First-principles data

At the PET-MAD-S 1.6+D3(BJ) (machine-learned potential) level, a neutral H interstitial in Sb4Se3Te3 (space group P-1) (30-atom cell, from the pure elements) shows an energy of formation of 0.85 eV.

At the DFT-PBEsol level, MoNi(101) (space group P4/mmm) (slab thickness = 6.4 Å) shows an E$_{surf}$ of 2.61 J m-2.